DFT results

r²SCAN predicts that orthorhombic LaAgZn in Pnma has a permittivity at 633 nm (ε1) of -11 and a permittivity at 633 nm (ε2) of 13.